Formula  Symmetry  Functional  Result
cubic Xe(110)/orthorhombic GeF2(011)  -  r2SCAN+rVV10  ideal work of separation 0.113 J/m^2; shortest nearest-neighbor distance across the interface 3.46 Å; interface dipole barrier -0.108 eV
orthorhombic Cd3InNS3  Pmn21  an estimate of the branch point (r2SCAN+rVV10)  E_CNL − EV 1.27 eV